Calculated properties

compound; space group; system; method; ²⁷Al nuclear quadrupole coupling constant (NQCC) [MHz]; Voronoi spin population of the atom [electrons]
wurtzite AlN; P63mc; Si on Al's site next to Zr on Al's site, charge 0, spin 1, about C1 symmetry, nucleus: Al with 4 N at 1.89 to 1.94 Å, 2.8 Å from the atom with the most spin; PBEsol on HSE06 geometries; 3.80; 0.122